Simulation summary

1. amorphous Ga-Zn-O with Ga:Zn = 5:1, O atom (neighbours Ga at 1.80 Å (which has 4 O), Ga at 1.81 Å (4 O); 3.35 Å from the defect) at an O vacancy (charge 0; the missing O was bonded to 3 Ga; nearest metals Ga at 1.5 Å, Ga at 1.7 Å, Ga at 2.4 Å, Ga at 3.1 Å and Ga at 3.4 Å), broadening of 1 eV, energy axis shifted so the ZnO peak matches experiment: r2SCAN with a full core hole (remark: not checked against measurements; a learned potential made the glass) O K-edge absorption cross section at the 1st of 4 peaks 0.87 Mb, peak absorption cross section at the oxygen K edge (2nd peak out of 4) 1.05 Mb, O K-edge absorption cross section at the 3rd of 4 peaks 0.81 Mb, σ_abs at the 4th of 4 O K-edge maxima 0.33 Mb
2. a-InGaZnO4 cooled at a rate of 270 × 10¹² K/s, O atom (neighbours In at 2.03 Å (which has 5 O), In at 2.04 Å (5 O), In at 2.36 Å (6 O); 3.99 Å from the defect) at an O vacancy (charge 0; the missing O was bonded to 1 In, 1 Ga and 2 Zn; nearest metals In at 1.6 Å, Zn at 1.8 Å, Ga at 2.3 Å, Zn at 2.8 Å and Ga at 3.4 Å), broadening of 1 eV, energy axis shifted so the ZnO peak matches experiment: r2SCAN with half a core hole (remark: not checked against measurements; a learned potential made the glass) O K-edge absorption cross section at the 1st of 4 peaks 1.06 Mb, peak absorption cross section at the oxygen K edge (2nd peak out of 4) 0.65 Mb, O K-edge absorption cross section at the 3rd of 4 peaks 1.00 Mb, σ_abs at the 4th of 4 O K-edge maxima 0.59 Mb
3. amorphous In-Ga oxide (In:Ga = 1:2), O atom (neighbours Ga at 1.85 Å (which has 4 O), Ga at 1.92 Å (4 O), Ga at 1.94 Å (5 O)), defect-free, quenched sample 6, 1 eV broadening, energy scale calibrated to ZnO's measured peak: LAK with a full core hole on r2SCAN geometries (remark: not checked against measurements; a learned potential made the glass) O K-edge absorption cross section at the 1st of 4 peaks 1.04 Mb, peak absorption cross section at the oxygen K edge (2nd peak out of 4) 1.10 Mb, O K-edge absorption cross section at the 3rd of 4 peaks 0.60 Mb, σ_abs at the 4th of 4 O K-edge maxima 0.42 Mb